## AgAuBaS2 [Cmme, no. 67]
r²SCAN results
largest phonon frequency in the Brillouin zone: 350 1/cm
maximum ω_LO(Γ): 346 1/cm
⟨ω_ph⟩: 124 1/cm
Debye characteristic temperature from the first moment of the phonon spectrum: 238 K
largest phonon band gap: 84 1/cm
zero-point energy (ZPE): 23.1 meV/atom